{"compound": "Sr2MnFeO6", "space_group": "Fm-3m", "method": "PBEsol", "remark": "doubtful", "density of states within about 0.2 eV of the Fermi level [states/eV per atom]": 0.312, "spin polarisation near the Fermi level [%]": 45.54}
{"compound": "Pb2AlNbO6", "space_group": "P4/mmm", "system": "(100) in-plane biaxial strain of -1%", "method": "PBE", "calculated smallest direct gap [eV]": 0.846}